At the r²SCAN+D3(BJ)-ATM level, Li2NbPO6 in R-3 shows a volume of 9 Å³/atom.